Simulation summary

At the ωB97M-V/C-PCM//B3LYP-D4 level, the aqueous cleavage of the Ga-Sb bond of Ga(OH)2(H2O)-SbH2 (a cluster model of GaSb) by OH⁻ (3 further explicit waters, etchant at 1 mol/L, hydrolysis) (remark: this method missed its lab check; the metal has fewer neighbors than in many solids, so may react far more easily than its film; the metal may hold too few waters; ωB97M-V's barriers on metals are below measured ones) shows a Gibbs free energy barrier at 25 °C (largest rise from the reactants or any preceding minimum) of 74.9 kJ/mol and a lg(k/s⁻¹) per bond from Eyring theory at 25 °C and c(etchant) = 1 mol/L of -0.3.
According to ωB97M-V/C-PCM//B3LYP-D4, H2F3⁻-induced splitting of Si(OSiH3)F2-OSiH3 (SiO2 model cluster) at its Si–O bond under aqueous conditions (with 3 extra explicit water molecules and 1 M etchant, via an associative route) (remark: this method missed its lab check) has a Gibbs free energy barrier at 25 °C (largest rise from the reactants or any preceding minimum) of 44.0 kJ/mol and a lg(k/s⁻¹) per bond from Eyring theory at 25 °C and c(etchant) = 1 mol/L of 5.1.
At the LC-ωPBE-D3(BJ)/SMD//B3LYP-D4 level, the Si-N cleavage reaction in the SiN_x wet etch by aqueous H3PO4 (model cluster Si(NH2)F2-N(SiH3)2) (3 extra explicit H2O, [etchant] = 1 M, associative alternative to the lowest pathway found) (remark: this method missed its lab check; ωB97M-V's Si-N barriers are far below those from measured etch rates) shows a Gibbs free energy barrier at 25 °C (largest rise from the reactants or any preceding minimum) of 51.3 kJ/mol.
According to r2SCAN-D4/SMD//B3LYP-D4, Si–N bond cleavage by HF together with H3O⁺ in the silicon nitride cluster model SiF3-NH2 in aqueous solution (3 further explicit waters, etchant at 1 mol/L, its parts already together, a second alternative to the lowest path found, associative path) (remark: this method missed its lab check; rough, as a constrained structure stands in for a saddle; ωB97M-V's Si-N barriers are far below those from measured etch rates) has a Gibbs free energy barrier at 25 °C (largest rise from the reactants or any preceding minimum) of 71.6 kJ/mol.
According to PBE0-D3(BJ)/SMD//B3LYP-D4, the breaking of the silicon-silicon bond in Si(SiH3)2(OH)-SiH3 (a molecular model of silicon) by the OH⁻ ion in water (1 further explicit water, etchant at 1 mol/L, associative path) (remark: this method missed its lab check; with so few waters the separated reactants lie too high, so the etchant seems too reactive) has a Gibbs free energy barrier at 25 °C (largest rise from the reactants or any preceding minimum) of 63.8 kJ/mol and a lg(k/s⁻¹) per bond from Eyring theory at 25 °C and c(etchant) = 1 mol/L of 1.6.
At the ωB97M-V/SMD//B3LYP-D4 level, the Si-N cleavage reaction in the SiN_x wet etch by aqueous HF (model cluster Si(NH2)3-NHSiF3) (with 3 extra explicit water molecules and 1 M etchant, via an associative route) (remark: this method missed its lab check; probably overstates the barrier, as another protonated group would leave first; ωB97M-V's Si-N barriers are far below those from measured etch rates) shows a Gibbs free energy barrier at 25 °C (largest rise from the reactants or any preceding minimum) of 86.9 kJ/mol, a lg(k/s⁻¹) per bond from Eyring theory at 25 °C and c(etchant) = 1 mol/L of -2.4 and a log10 k_Eyring (second order, per bond, k in L mol⁻¹ s⁻¹, dilute limit, 25 °C) of 7.2.
According to r2SCAN-D4/SMD//B3LYP-D4, the Mo-O hydrolysis step in acidic wet etching of MoO3 (modeled by the MoO2(OH)-OMoO2OH cluster) with aqueous H3O⁺ (hydrolysis reaction, 3 additional explicit waters, etchant concentration 1 mol/L) (remark: this method missed its lab check; rough, as its top isn't a saddle; probably too high, as the hydronium must stay beside the bond; the metal has fewer neighbors than in many solids, so may react far more easily than its film; the metal may hold too few waters; ωB97M-V's barriers on metals are below measured ones; forms with a further bridge, which can be much lower, were left out) has a Gibbs free energy barrier at 25 °C (largest rise from the reactants or any preceding minimum) of 47.7 kJ/mol and a lg(k/s⁻¹) per bond from Eyring theory at 25 °C and c(etchant) = 1 mol/L of 4.4.
At the PBE0-D3(BJ)/SMD//B3LYP-D4 level, the rupture of the Si–Cl bond of the post-halogen-etch silicon model cluster SiH(SiH3)2–Cl by HF(aq) (with 3 extra explicit water molecules and 1 M etchant, via an associative route) (remark: this method missed its lab check) shows a Gibbs free energy barrier at 25 °C (largest rise from the reactants or any preceding minimum) of 37.0 kJ/mol and a lg(k/s⁻¹) per bond from Eyring theory at 25 °C and c(etchant) = 1 mol/L of 6.3.